Simulation summary

## Sr$_{6}$IrSb$_{2}$ (strontium iridium antimonide) in P-62m
r2SCAN+rVV10 results
ρλ product along the least favorable axis: 273 ×10⁻¹⁶ Ω m²

## La$_{2}$Mo$_{2}$N$_{5}$ (lanthanum molybdenum nitride) in P4/mmm
r2SCAN results
Re ε$_{r}$ at 633 nm wavelength: 9.3
absorptive part ε$_{2}$ of the complex permittivity for 633 nm light: 11

## Mn2InC in P63/mmc
r2SCAN results
remark: metallic, and in good metals electrons carry most of the heat
Pugh ratio (K/G): 1.50
longitudinal elastic wave velocity (v$_{l}$): 5.80 km s⁻¹
speed of sound (transverse waves): 3.45 km s⁻¹
v$_{m}$: 3.82 km s⁻¹
θ$_{D}$: 485 K
amorphous limit of the lattice thermal conductivity: 1.3 W/m-K

## CdMn2I6 in C2/m
r2SCAN+U+rVV10 shifted to the HSE06 gap results
direct absorption onset at α = 1 μm⁻¹: 3.40 eV
calculated excess of the optical onset over the energy gap: 0.13 eV
direct absorption onset at α = 10 μm⁻¹: 3.80 eV
absorption coefficient at 589 nm from direct transitions: 0.00 per μm
ideal solar conversion efficiency of a 0.5 micron thick PV cell without phonon-assisted absorption: 1.7 %

## Li$_{2}$SrCu$_{2}$As$_{2}$ (lithium strontium copper arsenide) in R-3m
r2SCAN results
hyperbolic window width: 0.00 eV
interband ε$_{2}$ averaged over 800–2500 nm: 0.66

## Cs$_{2}$YAgAt$_{6}$ in Fm-3m
r2SCAN+rVV10 results
average Cs Bader charge: 0.85 e
average Y Bader charge: 1.87 e
average Ag Bader charge: 0.35 e
average At Bader charge: -0.65 e

## EuYbSn intermetallic in P6$_{3}$/mmc
r2SCAN results
σ$_{abs}$/V for a small spherical nanoparticle in water at λ = 400–700 nm: 18 μm²/μm³
σ$_{abs}$/V for a small spherical nanoparticle in water at λ = 700–1350 nm: 5.1 μm²/μm³

## B2 LuCd
r2SCAN results
Re ε$_{r}$ at 633 nm wavelength: -2.1
absorptive part ε$_{2}$ of the complex permittivity for 633 nm light: 17